Simulation summary

* one Mg atom on free-standing pristine monolayer 1T-TiS2, where it lands: r²SCAN+rVV10 (remark: the spin state depends on the k-mesh) μ_Mg (Hirshfeld) 0.00 Bohr magnetons, total magnetic moment 0.98 Bohr magnetons
* lone magnesium atom on a free-standing one-layer 1T-HfS₂ membrane with one missing S atom in the top face, relaxed adsorption geometry, approach from above: r²SCAN+rVV10 (remark: the spin state depends on the k-mesh) μ_Mg (Hirshfeld) 0.01 Bohr magnetons, total magnetic moment 2 Bohr magnetons